{"formula": "beta-tin nitride", "sg": "P6₃/m, no. 176", "case": "-2% uniaxial strain along [0001]", "xc": "DFT-PBE", "energy relative to the unstrained cell [meV/atom]": 4.766, "uniaxial stress, positive in tension [GPa]": -4.443}
{"formula": "monoclinic ordered Cd₀.₇₅Zn₀.₂₅S₀.₇₅Se₀.₂₅", "sg": "Pm, no. 6", "case": "+2.25% uniaxial strain along [010]", "xc": "DFT-PBEsol", "hole mass (harmonic mean over directions) [m_e]": 0.318, "energy relative to the unstrained cell [meV/atom]": 1.867, "uniaxial stress, positive in tension [GPa]": 1.185}
{"formula": "tetragonal perovskite barium titanate", "case": "-1.5% biaxial strain in the (100) plane", "xc": "rigid-ion Morse (force field)", "remark": "doubtful", "energy relative to the unstrained cell [meV/atom]": 3.941, "mean in-plane stress, positive in tension [GPa]": -3.367}
{"formula": "orthorhombic ordered W₀.₂₅Mo₀.₇₅Te₂", "sg": "Pmm2, no. 25", "case": "+2% biaxial strain in the (010) plane, other dimensions held", "xc": "rVV10", "remark": "doubtful", "energy relative to the unstrained cell [meV/atom]": 9.219}